Computed values

We ran r2SCAN on substitutional copper on the gallium site ($\mathrm{Cu_{Ga}}$) in zinc-blende GaAs and found that its shortest Cu–As separation, defect charge -1 is 2.35 Å, its off-center displacement of Cu (charge state -1) is 0.01 Å, its shortest Cu–As separation, defect charge -2 is 2.34 Å and its off-center displacement of Cu (charge state -2) is 0.02 Å.